When Mg5SSe4 (Immm) is calculated with r2SCAN, the directionally averaged hole effective mass (harmonic mean) is 0.599 m₀, the G_VRH is 48.72 GPa, the E_Hill is 118.5 GPa, the Poisson's ratio (Hill) is 0.216 and the longitudinal sound velocity vl (polycrystalline) is 5.844 km/s.
We ran r2SCAN on MgPb3Sn2S6 (P3m1) (-1.5% biaxial strain in the (0001) plane, other dimensions held) and found that its avg. NN distance rNN is 2.842 Å, its distance from sulfur to the closest atom in its first coordination shell is 2.685 Å and its distance from S to its farthest first-shell neighbor is 2.967 Å.